Simulation summary

Task: estimate the HSE result for the Ni3Cu (11-20) surface (R-3m) (4.9 Å film).
Answer: net magnetization 0.7 Bohr magnetons per atom

Q: What does GGA-PBEsol give for the CeAl (110) surface (Cmcm) (8.6 Å film)?
A: The net magnetization is 0.4 Bohr magnetons per atom.

Q: What does GGA-PBEsol give for La2MnReIn10 (I4/mmm)?
A: The net magnetization is 0.2 Bohr magnetons per atom.

Task: estimate the GGA-PBEsol result for the CrGeO4 (110) surface (I4_1md) (6.6 Å film).
Answer: net magnetization 0.3 Bohr magnetons per atom

Q: What does r2SCAN+D3(BJ) give for a sheet of VP2S6 (R3) (1 layer)?
A: The net magnetization is 0.1 Bohr magnetons per atom.

Task: estimate the r²SCAN result for the (100) surface of TiNbO4 (Pmma) (5.8 Å film).
Answer: net magnetization 0.1 Bohr magnetons per atom

Q: What does r²SCAN give for PdNi4Cu4 (I4/mmm)?
A: The net magnetization is 0.2 Bohr magnetons per atom.

Task: estimate the PBEsol+SOC result for the (110) face of zircon-type neodymium chromate(V) (5.1 Å film).
Answer: net magnetization 0.7 Bohr magnetons per atom

Task: estimate the GGA-PBEsol result for the Ni8Cu (110) surface (I4/mmm) (20.8 Å film).
Answer: net magnetization 0.5 Bohr magnetons per atom

Task: estimate the r²SCAN result for the ScZrRuFe (110) surface (F-43m) (8.9 Å film).
Answer: net magnetization 0.4 Bohr magnetons per atom

Q: What does HSEsol give for the Ni7Cu3 (100) surface (C2/m) (12.3 Å film)?
A: The net magnetization is 0.6 Bohr magnetons per atom.

Q: What does r²SCAN give for a (100) film of TaWO4 (about 8 Å thick ({001} on the underlying tetragonal axes), with Ru for the outermost Ta)?
A: The net magnetization is 0.0 Bohr magnetons per atom.

Task: estimate the GGA-PBEsol result for the WFe2Ni (100) surface (I-4m2) (3.6 Å film).
Answer: net magnetization 1.1 Bohr magnetons per atom

Q: What does r2SCAN+rVV10 give for AuCoF6 (P-1)?
A: The net magnetization is 0.5 Bohr magnetons per atom.

Task: estimate the r²SCAN result for the RbVBr3 (10-10) surface (P6_3/mmc) (6.3 Å film).
Answer: net magnetization 0.6 Bohr magnetons per atom

Task: estimate the r²SCAN result for Ti3Pd2PtIn3 (P-62m).
Answer: net magnetization 0.3 Bohr magnetons per atom

Q: What does vdW-DF give for the Sc3RhCo2 (101) surface (P4/mmm) (11.8 Å film)?
A: The net magnetization is 0.2 Bohr magnetons per atom.

Q: What does TASK give for the BaVF6 (11-20) surface (R-3) (7.4 Å film)?
A: The net magnetization is 0.1 Bohr magnetons per atom.

Q: What does GAM give for the CoNi3Cu2 (110) surface (P4mm) (7.0 Å film)?
A: The net magnetization is 0.6 Bohr magnetons per atom.

Q: What does GGA-PBEsol give for Cu3Co2Pt4 (C2/m)?
A: The net magnetization is 0.5 Bohr magnetons per atom.

Task: estimate the HSE06+D3(BJ) result for a nanosheet of TaFeTe2 (P3m1) (2 layers) (remark: doubtful: the cells may be in different spin or electronic states, so their differences needn't come from the stated change).
Answer: net magnetization 0.3 Bohr magnetons per atom

Task: estimate the HSE result for CsRbMgCrH6 (P3m1).
Answer: net magnetization 0.2 Bohr magnetons per atom

Q: What does GGA-PBEsol give for the TiTaMnIr (110) surface (F-43m) (4.3 Å film)?
A: The net magnetization is 0.0 Bohr magnetons per atom.

Task: estimate the PBEsol+SOC result for the Sr2GdO4 (010) surface (Pbam) (5.0 Å film).
Answer: net magnetization 0.9 Bohr magnetons per atom

Task: estimate the r²SCAN result for a slab model of the (100) surface of CaFe2SiP (about 8 Å thick, with Y for the outermost Ca) (remark: doubtful: this method may have relaxed the cell to another structure than the given one).
Answer: net magnetization 0.9 Bohr magnetons per atom

Task: estimate the v2-sregTM result for rhombohedral perovskite lanthanum manganese oxide.
Answer: net magnetization 0.8 Bohr magnetons per atom

Task: estimate the GGA-PBEsol result for the MnCoSn4 (100) surface (I422) (6.4 Å film).
Answer: net magnetization 0.5 Bohr magnetons per atom

Q: What does HISS give for DySI (Pmmn) (remark: not the ground state)?
A: The net magnetization is 1.7 Bohr magnetons per atom.

Task: estimate the r²SCAN result for Y5Ir2O12 (C2/m).
Answer: net magnetization 0.2 Bohr magnetons per atom

Q: What does HSE03 give for the (110) surface of MoGaO4 (I41md) (9.2 Å film)?
A: The net magnetization is 0.2 Bohr magnetons per atom.

Task: estimate the BEEF-vdW result for Mn4ZnGaC2 (P-6m2).
Answer: net magnetization 0.9 Bohr magnetons per atom

Task: estimate the GAM result for Mn3IrSi (P2_13).
Answer: net magnetization 1.9 Bohr magnetons per atom